Simulation summary

hexagonal La2O3 [P-3m1], interstitial Pt, in the lowest form on its migration path by PBEsol (remark: a rival form or path lies close; not checked against measurements) → trace of the relaxation volume tensor for q = +2, EF at the VBM 26.8 Å³, V_rel (q = +2, EF = CBM) 27.5 Å³